| Formula | Space group | Case | Functional | Remark | Result |
|---|---|---|---|---|---|
| the gas-phase dissociative ionization e⁻ + CoCl2(OH2) → CoCl(OH2)⁺ + Cl + 2 e⁻ | - | - | CCSD(T)//ωB97X-D3(BJ) | not checked against measurements | thermochemical onset at 0 K 11.32 eV |
| hexagonal La$_{2}$O$_{3}$ | #164 | Br incorporated on the O sublattice, Wyckoff 1a site, coordinated by 6 La and 6 O, mean neighbour distance 2.94 Å | DD-RSH-CAM | - | nearest-neighbour Br–La distance, charge state +1 2.95 Å; magnitude of the Br displacement from its lattice site for defect charge +1 0.00 Å; nearest-neighbour Br–La distance, charge state 0 2.95 Å; magnitude of the Br displacement from its lattice site for defect charge 0 0.00 Å |
| oxidative addition Rh(CH$_{2}$CHCH$_{2}$)(CO)$_{2}$(g) + HI(g) → RhH(CH$_{2}$CHCH$_{2}$)I(CO)$_{2}$(g) | - | - | r2SCAN-D4//ωB97X-D3(BJ) | the same calculation in ωB97M-V missed its lab check on transition metals' reaction enthalpies; the path may end in a higher isomer of the product | ΔH$_{r}$(T = 298 K) -63.9 kJ/mol |
| the gas-phase dissociative ionization e⁻ + BCl3(PH3) → BCl2(PH3)⁺ + Cl + 2 e⁻ | - | - | ωB97M-V//ωB97X-D3(BJ) | not checked against measurements | thermochemical onset at 0 K 10.58 eV |
| cyclo[C(CH$_{2}$CH$_{3}$)(O)CHCHCHCHCH]_ad + O_ad → cyclo[C(CH$_{2}$CH$_{3}$)(O)CCHCHCHCH]_ad + OH_ad on the (321) surface of Mo | - | - | harmonic transition-state theory on RPBE//rev-vdW-DF2 | - | log10 of the forward rate constant in s⁻¹ at 200 °C, per site at unit coverages -3.9; log10 of the forward rate constant in s⁻¹ at 300 °C, per site at unit coverages -1.0; log10 of the forward rate constant in s⁻¹ at 400 °C, per site at unit coverages 1.1; common logarithm of the rate constant of the back reaction in s⁻¹ per site, at 300 °C and unit coverages 5.6 |
| GaN(10$\bar{1}$0) with each topmost Ga capped by one OH and each topmost N by one H | - | etch step *Ga + *NH + HCl(g) + H2O(g) → *Ga-Cl + *NH-H + H2O(g) (HCl splitting its H-Cl bond over Ga and NH, with H2O as the proton's relay), 0.99 nm² slab model | r2SCAN+rVV10 | - | Ga-Cl distance at the transition state (a bond that the reaction forms) 2.70 Å; O-H distance at the transition state (a bond that the reaction forms) 0.98 Å; N-H distance at the transition state (a bond that the reaction forms) 1.11 Å; chlorine–hydrogen separation in the transition state for the bond that breaks 2.31 Å; oxygen–hydrogen separation in the transition state for the bond that breaks 1.55 Å |
| bare monoclinic-phase ZrO$_{2}$ ($\bar{1}$11) substrate | - | Hf atom (bonded to 4 Cl, and to 2 O of the surface) of intact adsorbed HfCl4, θ = 0.75 nm⁻² | r2SCAN on r2SCAN+rVV10 geometries | partly dissociated, with a bond stretched by over 18% | net Bader charge of the hafnium atom in the ground state 2.47 e; Hf Bader charge (core-hole state, incl. hole charge) 2.50 e; extra electrons in the adsorbate's Bader volumes with the core hole relative to the ground state (overestimate of charge transfer) 0.43 |
| dissociation of adsorbed IrF into adsorbed Ir and F on Ir(111) with 2.9 preadsorbed I atoms per nm² | - | lateral cell area: 1.03 nm² | RPBE//rev-vdW-DF2 | - | forward activation barrier from the adsorbed reactant 1.36 eV; reverse reaction barrier with respect to separately adsorbed products 0.50 eV; transition-state destabilisation relative to the clean surface, both energies referenced to the gas (positive = less stable) -0.01 eV |
| metal-insulator-metal stack (monoclinic HfO$_{2}$(001), TaC(001) electrodes) | - | model's only Ta atom bonded to five C and one Hf in the electrode in a stack | PBEsol on r2SCAN geometries | atoms' shifts narrowly missed their lab check; one small model of the interface | Ta 4f XPS chemical shift in the initial-state picture, measured from the mean line position inside the electrode -0.35 eV |
| gaseous InCl2I | - | name: dichloroiodoindium | ωB97M-V//ωB97X-D3(BJ) | not checked against measurements; probably a little low, as the bonds to iodine come out too short | electron affinity (vertical) 1.11 eV; negative-ion vertical detachment energy 3.34 eV |
| Mo(CH$_{3}$NCH$_{2}$)(N(CH$_{3}$)$_{2}$) adsorbed on Si-terminated Mo$_{3}$Si(110) | - | - | rev-vdW-DF2 | this method missed its lab check | E$_{f}$ (vs. Mo(s), CH$_{4}$(g), NH$_{3}$(g), H$_{2}$(g)) 2.59 eV |
| hafnon (HfSiO$_{4}$) | - | P incorporated on the Si sublattice, charge state -2, total spin 1/2, approximate point group C1 | hybrid DFT (HSE06) | this charge is never the stable one | sum of Hf atomic spin populations 0.05 electrons; sum of O atomic spin populations 0.39 electrons; sum of P atomic spin populations 0.51 electrons; sum of Si atomic spin populations 0.05 electrons |
| amorphous Si3N4 with 4.3 NH2 and 4.3 NH per nm² | - | reaction N-H* + Ru(EtCp)2 → N-Ru(EtCp)* + EtCpH (Ru(EtCp)2 = bis(ethylcyclopentadienyl)ruthenium) at a full inhibitor layer of CF3COOH (bound by CF3COOH + NH2* → C2O2F3* + NH3; 3.4 per nm²), less one molecule per cell,, 1.16 nm² cell | r2SCAN+rVV10 | one patch of a glass that a learned potential made; the slab has a lower form | partial charge of the reacting N atom at the transition state from Bader analysis -1.59 e; partial charge of the reacting H atom at the transition state from Bader analysis 0.32 e; partial charge of the reacting Ru atom at the transition state from Bader analysis 0.77 e; partial charge of the reacting C atom at the transition state from Bader analysis -0.14 e |
| amorphous In-Ga oxide (In:Ga = 1:1) | - | In atom (bonded to 6 O at 2.08 to 2.33 Å), defect-free, quenched sample 4 | r2SCAN with semicore states | such values missed their lab check, which had only other elements; a learned potential made the glass | C_Q(¹¹⁵In) -175 MHz |
| Ta adatom on Ti(0001) | - | - | DFT-PBEsol | the program warned about an electronic state | shortest interatomic distance to Ti at the equilibrium adsorption site (lowest in energy) 2.36 Å; height above the topmost atom of the clean surface at the most stable adsorption site 1.72 Å; Hirshfeld spin moment (absolute value) of the adsorbed atom at its global-minimum adsorption site 0.57 μ_B |
| surface step Al(CH$_{3}$)$_{3}$* + CuI* → Al(CH$_{3}$)$_{3}$I* + Cu* on the aluminum-terminated (001) face of θ-CuAl$_{2}$ | - | - | harmonic transition-state theory on RPBE//rev-vdW-DF2 | the surface itself rearranges; only an estimate, as no saddle converged; further bonds break past the saddle | common logarithm of the rate constant of the back reaction in s⁻¹ per site, at 300 °C and unit coverages 7.8 |
| step in which adsorbed CH$_{3}$C(C)CHCCH$_{3}$ and adsorbed O react to give adsorbed CH$_{3}$C(C)CHCCH$_{2}$ and adsorbed OH on Ru(0001) | - | - | harmonic transition-state theory on RPBE//rev-vdW-DF2 | - | log10 of the forward rate constant in s⁻¹ at 200 °C, per site at unit coverages -0.9; log10 of the forward rate constant in s⁻¹ at 300 °C, per site at unit coverages 1.6; log10 of the forward rate constant in s⁻¹ at 400 °C, per site at unit coverages 3.3; common logarithm of the rate constant of the back reaction in s⁻¹ per site, at 300 °C and unit coverages 5.1 |
| reaction GaH$_{3}$(py)(g) + e⁻ → GaH$_{3}$⁻(g) + C5H5N(g) | - | py: pyridine | CCSD(T)//ωB97X-D3(BJ) | not checked against measurements | thermochemical onset at 0 K 0.70 eV |
| amorphous indium gallium oxide with an atomic In:Ga ratio of 3:1 | - | O atom (of a hydroxyl; neighbours Ga at 1.92 Å (which has 3 O), In at 2.32 Å (6 O), In at 2.34 Å (6 O); H at 0.970 Å; 0.97 Å from the defect) at an O vacancy holding two H (charge +2; as one H on metal and a hydroxyl; the missing O was bonded to 2 In and 2 Ga; nearest metals Ga at 2.0 Å, In at 2.2 Å, Ga at 2.2 Å, In at 2.7 Å and Ga at 3.4 Å) | HSE06 on r2SCAN geometries | such values missed their lab check; a learned potential made the glass | ¹⁷O quadrupolar coupling constant C_Q -6.21 MHz; asymmetry parameter of the nuclear quadrupole interaction 0.71 |
| wurtzite GaN doped with Ca on 12.5% of cation sites and charge-compensated by vacancies on 4.17% of the N sites | - | fully relaxed, one Ga$_{42}$Ca$_{6}$N$_{46}$ SQS, lowest unconstrained polarization switching pathway found for 48 f.u. | r2SCAN+rVV10 | - | V/N$_{cation}$ at the transition state 24.29 Å3; axial ratio c/a of the saddle-point configuration 1.613; calculated band-gap energy (at the transition state) 0.61 eV |
| MnO(OH)⁺ → MnO⁺ + OH (gas phase) | - | - | ωB97M-V//ωB97X-D3(BJ) | not checked against measurements; spin-contaminated | energy change on dissociation at 0 K 2.76 eV |
| β-Ga2O3 | C2/m | Ni on Ga's site, on the Ga site with 6 O neighbours at a mean 2.00 Å, net spin 0 μB at charge +1 and 1 μB at charge 0 | HISS | such values missed their lab check | emission FWHM at 0 K for electron capture in charge state +1 0.56 eV |
| amorphous InGaZnO4 of low density (5.53 g/cm³) | - | In atom (with a share of the trapped electrons; neighbours O at 2.12, 2.21, 2.24 and 2.42 Å; nearest metal In at 2.77 Å; 4.03 Å from the defect) at interstitial H (charge -1; as a hydroxyl; nearest metals Zn at 2.4 Å, Zn at 2.4 Å, Ga at 2.5 Å, In at 2.9 Å and Ga at 2.9 Å) | LAK ΔSCF on r2SCAN geometries | not checked against measurements; a learned potential made the glass; metals trap two of the electrons, and in HSE06 such forms are almost never as stable as charge +1; includes a lasting rearrangement of the glass; without the cell's charged background, about 0.2 eV higher per unit of positive charge | ΔBE(In 3d) relative to the In mean in the defect-free film -0.24 eV |
| CH$_{3}$CH$_{2}$CH* on ScSi(010) (Sc/Si termination, cell with c < a < b) | - | - | RPBE//rev-vdW-DF2 | the same calculation in rev-vdW-DF2 missed its lab check | formation energy relative to CH$_{4}$(g) and H$_{2}$(g) 3.43 eV |